Calculated properties

With DFT (r2SCAN), we obtain for orthorhombic Pb₃Y₂Sn₃S₁₂ (space group No. 26) a mh* (∥ c) of 0.77 mₑ, a hole eff. mass (a direction) of 1.0 mₑ and a hole eff. mass (b direction) of 18 mₑ.
Calculations on C28H29NO5 (space group P1) with r2SCAN+rVV10 yield a hole mass mh at 2 degrees from [110] of 5.1 mₑ and a mh* along [1−10] of 16 mₑ.
With DFT (r2SCAN), we obtain for tetragonal CsKPdH₄ (space group No. 119) a valence-band hole effective mass within the ab plane of 7.6 mₑ and a mh* (∥ c) of 35 mₑ.
With DFT (r2SCAN), we obtain for orthorhombic RbCu₃Sc₂S₅ (space group No. 63) a hole eff. mass (a direction) of 0.36 mₑ, a mh* (∥ c) of 1.1 mₑ and a hole eff. mass (b direction) of 2.3 mₑ.